Calculated properties

vacancy-ordered double perovskite cesium tin(IV) chloride (+2% equibiaxial strain in (001), other strain components zero) was studied in PET-OMAD-S+D3(BJ) (machine-learned potential), where its energy relative to the unstrained cell equals 2.378 meV/atom and its mean in-plane stress, positive in tension equals 0.629 GPa.
In4B4As3Sb5 [Pmm2] (-0.75% uniaxial strain along [100]) was studied in DFT-r2SCAN, where its lattice constant a equals 3.938 Å, its lattice constant b equals 3.994 Å, its lattice constant c equals 24.17 Å, its density equals 5.837 g/cm³, its mean distance to the nearest neighbour equals 2.390 Å and its shortest distance from Sb to its first shell of neighbours equals 2.340 Å.